Compound & Space group & Case & Theory & Result \\
\hline
K2HfH6 & P-62m & +0.5% equibiaxial strain in (0001) & HSE06+BSE & binding energy of the lowest direct exciton 1.072 eV; energy of the lowest bright exciton 4.179 eV; refractive index at 589 nm with excitons 2.161 \\
AcScTeO6 & P312 & - & HSE06+BSE & binding energy of the lowest direct exciton 0.741 eV; refractive index at 589 nm with excitons 1.960 \\
LiYCl4 & C2/m & uniaxially strained by +1% along [010] & HSE06+BSE & binding energy of the lowest direct exciton 1.235 eV; refractive index at 589 nm with excitons 1.880 \\
HfZrO4 & Pc & +1% biaxial strain in the (001) plane & HSE06+BSE & binding energy of the lowest direct exciton 0.623 eV; energy of the lowest bright exciton 5.170 eV; refractive index at 589 nm with excitons 2.302 \\